Compound	Space group	Method	Unit-cell parameter a [Å]	experiment
ordered In0.75Ga0.25P	P-43m	PBEsol	5.767	-
CoSb3	Im-3	PBE	9.111	a = 9.034 Å (skutterudite, 298 K)